DFT results

Compound; System; Functional; Remark; Quadrupole coupling C_Q of ¹¹⁵In [MHz]
InGaZnO4 quenched into the amorphous state at 270 K ps⁻¹; "In atom (bonded to 5 O; 2.67 Å from the defect) at an O vacancy holding one H (charge +1; as H on metal; the missing O was bonded to 2 In and 1 Ga; nearest metals Ga at 1.5 Å, In at 2.2 Å, In at 2.7 Å, Ga at 3.5 Å and Ga at 3.6 Å)"; HSE06 on r2SCAN geometries; "such values missed their lab check, which had only other elements; a learned potential made the glass"; 180